Crystal  System  Functional  Remark  Electronic reaction energy ΔEr [eV]  ΔG_rxn (200 °C, each gas at 1 bar) [eV]  ΔG_rxn (300 °C, each gas at 1 bar) [eV]  ΔG_rxn (400 °C, each gas at 1 bar) [eV]
reaction Ru(acac)3(g) → Ru(s) + 15/4 C2H4(g) + 6 CO(g) + 3/2 CH4(g)  acac: acetylacetonate  optB88-vdW//rev-vdW-DF2  this method missed its lab check, putting depositions too far uphill  8.06  -0.50  -2.11  -3.69